{"compound": "hydroxylated m-HfO2(-111) (2.3 terminal OH/nm², 2.3 bridging OH/nm²)", "system": "reaction O-H* + Ru(EtCp)2 → O-Ru(EtCp)* + EtCpH (Ru(EtCp)2 = bis(ethylcyclopentadienyl)ruthenium) at a full inhibitor layer of (dimethylamino)trimethylsilane (bound by SiMe3(NMe2) + H* → SiC3H9* + C2H7N; 3.1 per nm²), 1.31 nm² surface unit cell, gas-phase pressure of 10 Pa", "method": "transition-state theory on ωB97M-V//r2SCAN+rVV10", "remark": "not checked against measurements; crowded by its periodic images; from a constrained structure, not a true saddle; with estimated vibrations", "common logarithm of the forward reaction rate coefficient (per second, from the adsorbed state) at 250 °C": -48.8}
{"compound": "methylated amorphous SiO2 as a model for SiOCH, with 2.8 Si–CH3 nm⁻² and 1.4 OH nm⁻²", "system": "bis(1-dimethylamino-2-propoxo)copper adsorbed, in-plane cell area 1.45 nm²", "method": "transition-state theory on rev-vdW-DF2//r2SCAN+rVV10", "remark": "not checked against measurements; one patch of a glass that a learned potential made; the slab may have a lower form", "Arrhenius E_des for intact molecular desorption at 250 °C [eV]": 1.21, "150 °C rate constant for desorption as the intact molecule, as log10(k/s⁻¹)": 4.7, "250 °C rate constant for desorption as the intact molecule, as log10(k/s⁻¹)": 7.4, "350 °C rate constant for desorption as the intact molecule, as log10(k/s⁻¹)": 9.3, "450 °C rate constant for desorption as the intact molecule, as log10(k/s⁻¹)": 10.6}
{"compound": "O-terminated TiN(111) with 1 ML O on the sites of the next N layer and H on 1/3 of the O atoms", "system": "reaction O-H* + Hf(OtBu)4 → O-Hf(OtBu)3* + tBuOH (Hf(OtBu)4 = tetrakis(tert-butoxo)hafnium), in-plane cell area 1.62 nm²", "method": "optB88-vdW//r2SCAN+rVV10", "remark": "not checked against measurements; the gaseous product is hardly bound there", "reaction energy to the adsorbed products, relative to the separated reactants [eV]": -1.74}
{"compound": "pristine W(110)", "system": "reaction [C8H17S]* + Hf(NMe2)4 → NMe2* + [C8H17S]Hf(NMe2)3 (Hf(NMe2)4 = tetrakis(dimethylamido)hafnium) at a full inhibitor layer of 1-octanethiol (bound by OctSH → C8H17S* + ½ H2; 6.1 per nm²), in-plane cell area 1.48 nm²", "method": "optB88-vdW//r2SCAN+rVV10", "remark": "not checked against measurements; an inhibitor lifts off the surface, over an unknown barrier; from a constrained structure, not a true saddle", "ETS relative to the separated reactants [eV]": 10.19, "surface reaction barrier starting from the adsorbed state [eV]": 10.89}
{"compound": "pristine Cu(111)", "system": "reaction [C2H2N3]* + Ru(tmm)(CO)3 → [C2H2N3]Ru(tmm)(CO)2* + CO (Ru(tmm)(CO)3 = tricarbonyl(trimethylenemethane)ruthenium) at a full inhibitor layer of 1,2,4-triazole (bound by triazole → C2H2N3* + ½ H2; 5.4 per nm²), in-plane cell area 1.48 nm²", "method": "r2SCAN+rVV10", "remark": "an unconfirmed saddle", "r‡(Ru–N) for the reacting atoms [angstrom]": 2.17, "r‡(Ru–C) for the reacting atoms [angstrom]": 2.60}
{"compound": "pristine Ru(0001)", "system": "reaction [C3H4F3S]* + Ru(EtCp)2 → EtCp* + [C3H4F3S]Ru(EtCp) (Ru(EtCp)2 = bis(ethylcyclopentadienyl)ruthenium) at a full inhibitor layer of CF3C2H4SH (bound by CF3C2H4SH → C3H4SF3* + ½ H2; 5.7 per nm²), less one molecule per cell,, in-plane cell area 1.57 nm²", "method": "optB88-vdW//r2SCAN+rVV10", "remark": "not checked against measurements; an inhibitor lifts off the surface, over an unknown barrier; includes a rearrangement of the surface; the reference layer relaxed to a lower form; the top may be a constrained point on the way into the layer", "ETS relative to the separated reactants [eV]": 3.31}